aqueous cleavage of the Si-N bond of Si(OSi(OH)3)(OH)2-NHSiH3 (a cluster model of nitride with silica on it) by water, 3 further explicit waters, in pure water, an alternative to the lowest path found, associative path by LC-ωPBE-D3(BJ)/SMD//B3LYP-D4 (remark: this method missed its lab check; ωB97M-V's Si-N barriers are far below those from measured etch rates) => effective activation Gibbs energy at 25 °C (maximum rise above the lowest preceding minimum, reactants included) 81.8 kJ mol⁻¹
Ge–Ge bond cleavage in the SiGe cluster model Ge(GeH3)(SiH3)(OH)-GeH3 by HF2⁻ in aqueous solution, 3 further explicit waters, etchant at 1 mol/L, direct path with no adduct by ωB97M-V/C-PCM//B3LYP-D4 (remark: this method missed its lab check; ωB97M-V's barriers for Ge and SiGe are far above those from measured etch rates) => effective activation Gibbs energy at 25 °C (maximum rise above the lowest preceding minimum, reactants included) 151.1 kJ mol⁻¹, log10 of the reaction rate per bond in 1/s from the Eyring equation at 25 °C with 1 M etchant -13.7
the aqueous cleavage of the Si-C bond of Si(OSiH3)3-CH3 (a cluster model of a low-k organosilicate) by HF, 3 further explicit waters, etchant at 1 mol/L, an alternative to the lowest path found, associative path by r2SCAN-D4/SMD//B3LYP-D4 (remark: this method missed its lab check) => effective activation Gibbs energy at 25 °C (maximum rise above the lowest preceding minimum, reactants included) 161.2 kJ mol⁻¹
the aqueous cleavage of the Ti-N bond of Ti(OOH)(OH)2-NHTi(OH)3 (a cluster model of titanium nitride in peroxide) by OH⁻, 3 further explicit waters, etchant at 1 mol/L, hydrolysis by LC-ωPBE-D3(BJ)/SMD//B3LYP-D4 (remark: this method missed its lab check; the metal has fewer neighbors than in many solids, so may react far more easily than its film; the metal may hold too few waters; ωB97M-V's barriers on metals are below measured ones; forms with a further bridge, which can be much lower, were left out) => effective activation Gibbs energy at 25 °C (maximum rise above the lowest preceding minimum, reactants included) 14.8 kJ mol⁻¹, log10 of the reaction rate per bond in 1/s from the Eyring equation at 25 °C with 1 M etchant 10.2
the aqueous oxidation of the Si-Si bond of Si(OSiH3)3-SiH3 (a cluster model of silicon under its native oxide) by HO2⁻, 3 further explicit waters, etchant at 1 mol/L, multistep oxidation by ωB97M-V/SMD//B3LYP-D4 (remark: this method missed its lab check; rough, as its top isn't a saddle) => effective activation Gibbs energy at 25 °C (maximum rise above the lowest preceding minimum, reactants included) 36.4 kJ mol⁻¹, log10 of the reaction rate per bond in 1/s from the Eyring equation at 25 °C with 1 M etchant 6.4, log10 of the bimolecular Eyring rate constant per bond (L mol⁻¹ s⁻¹, 25 °C, dilute limit) 6.4
aqueous cleavage of the Ge-Si bond of Ge(OSiH3)3-SiH3 (a cluster model of SiGe under its native oxide) by water, 3 further explicit waters, in pure water, direct path with no adduct by ωB97M-V/SMD//B3LYP-D4 (remark: this method missed its lab check; ωB97M-V's barriers for Ge and SiGe are far above those from measured etch rates) => effective activation Gibbs energy at 25 °C (maximum rise above the lowest preceding minimum, reactants included) 183.6 kJ mol⁻¹, common logarithm of the transition-state theory (TST) rate per bond per second in pure water at 25 °C -19.4
NH3-mediated Si–N bond cleavage in the Si(NHSiH3)2F-NHSiH3 cluster model of SiN_x in water, 3 further explicit waters, etchant at 1 mol/L, an alternative to the lowest path found, associative path by ωB97M-V/SMD//B3LYP-D4 (remark: this method missed its lab check; ωB97M-V's Si-N barriers are far below those from measured etch rates) => effective activation Gibbs energy at 25 °C (maximum rise above the lowest preceding minimum, reactants included) 75.8 kJ mol⁻¹
the aqueous cleavage of the V-O bond of VO(OH)2-OVO(OH)2 (a cluster model of V2O5) by HF2⁻, 3 further explicit waters, etchant at 1 mol/L, an alternative to the lowest path found, a path on which the metal first binds the new group by PBE0-D3(BJ)/SMD//B3LYP-D4 (remark: this method missed its lab check; the metal has fewer neighbors than in many solids, so may react far more easily than its film; the metal may hold too few waters; ωB97M-V's barriers on metals are below measured ones; forms with a further bridge, which can be much lower, were left out) => effective activation Gibbs energy at 25 °C (maximum rise above the lowest preceding minimum, reactants included) 37.3 kJ mol⁻¹
reaction of the F⁻ anion with SiF3–SnH3 (model compound for SiGeSn) that cleaves the Si–Sn linkage in water, 3 further explicit waters, etchant at 1 mol/L, associative path by ωB97M-V/C-PCM//B3LYP-D4 (remark: this method missed its lab check; rough, as its top isn't a saddle) => effective activation Gibbs energy at 25 °C (maximum rise above the lowest preceding minimum, reactants included) 29.6 kJ mol⁻¹, log10 of the reaction rate per bond in 1/s from the Eyring equation at 25 °C with 1 M etchant 7.6
Si(OH)3-OB(OH)2 + HF + H3O⁺ reaction in water (Si-O cleavage, borosilicate glass cluster model), 3 further explicit waters, etchant at 1 mol/L, its parts already together, associative path by PBE0-D3(BJ)/SMD//B3LYP-D4 (remark: this method missed its lab check) => effective activation Gibbs energy at 25 °C (maximum rise above the lowest preceding minimum, reactants included) 58.5 kJ mol⁻¹, base-10 logarithm of the per-bond Eyring rate in s⁻¹ at 25 °C and a pre-associated etchant concentration of 1 mol L⁻¹ 2.6
aqueous cleavage of the Si-O bond of Si(OH)2-O in the ring Si(OH)2O(Si(OH)2O)3 (a cluster model of SiO2) by HF, 3 further explicit waters, etchant at 1 mol/L, associative path by PBE0-D3(BJ)/SMD//B3LYP-D4 (remark: this method missed its lab check) => effective activation Gibbs energy at 25 °C (maximum rise above the lowest preceding minimum, reactants included) 55.2 kJ mol⁻¹, log10 of the reaction rate per bond in 1/s from the Eyring equation at 25 °C with 1 M etchant 3.1
the aqueous cleavage of the Si-N bond of Si(OH)3-NH2 (a cluster model of silicon nitride) by HF2⁻, 3 further explicit waters, etchant at 1 mol/L, associative path by ωB97M-V/SMD//B3LYP-D4 (remark: this method missed its lab check; ωB97M-V's Si-N barriers are far below those from measured etch rates) => effective activation Gibbs energy at 25 °C (maximum rise above the lowest preceding minimum, reactants included) 30.6 kJ mol⁻¹, log10 of the reaction rate per bond in 1/s from the Eyring equation at 25 °C with 1 M etchant 7.4, log10 of the bimolecular Eyring rate constant per bond (L mol⁻¹ s⁻¹, 25 °C, dilute limit) 7.4